When the vanadium rhodium iridium germanide V₂RhIrGe₂ [Pm, #6] is calculated with r2SCAN, the mean Bader charge (V) is 1.27 e, the mean Bader charge (Rh) is -1.18 e, the mean Bader charge (Ir) is -1.49 e and the mean Bader charge (Ge) is 0.07 e.
We ran r2SCAN+U on Ba₄La₄Cu₄O₉(BO₃)₃ [Pmm2, #25] and found that its mean Bader charge (Ba) is 1.58 e, its mean Bader charge (La) is 2.14 e, its mean Bader charge (Cu) is 0.98 e, its mean Bader charge (B) is 2.39 e and its mean Bader charge (O) is -1.44 e.
We ran r2SCAN on intermetallic Ca₂MgIr₄Sn₃ [P4̄m2, #115] and found that its mean Bader charge (Ca) is 1.46 e, its mean Bader charge (Mg) is 1.57 e, its mean Bader charge (Ir) is -1.44 e and its mean Bader charge (Sn) is 0.43 e.
We ran r2SCAN on intermetallic VNi₆Ga [P4/mmm, #123] and found that its mean Bader charge (V) is 1.17 e, its mean Bader charge (Ni) is -0.27 e and its mean Bader charge (Ga) is 0.43 e.
When the radium iridium fluoride RaIrF₆ [R3̄, #148] is calculated with r2SCAN, the mean Bader charge (Ra) is 1.82 e, the mean Bader charge (Ir) is 2.16 e and the mean Bader charge (F) is -0.66 e.
We ran r2SCAN+rVV10 on the rubidium cerium chromium selenide Rb₃Ce₃CrSe₈ [R3̄m, #166] and found that its mean Bader charge (Rb) is 0.80 e, its mean Bader charge (Ce) is 1.84 e, its mean Bader charge (Cr) is 1.31 e and its mean Bader charge (Se) is -1.16 e.
We ran r2SCAN+U on CaTiTa(PO4)3 [R3c] and found that its mean Bader charge (Ca) is 1.67 e, its mean Bader charge (Ti) is 2.18 e, its mean Bader charge (Ta) is 2.73 e, its mean Bader charge (P) is 3.90 e and its mean Bader charge (O) is -1.52 e.
We ran r2SCAN on the aluminum titanium vanadium sulfide AlTi₂V₂S₈ [Imm2, #44] and found that its mean Bader charge (Al) is 2.33 e, its mean Bader charge (Ti) is 1.82 e, its mean Bader charge (V) is 1.49 e and its mean Bader charge (S) is -1.12 e.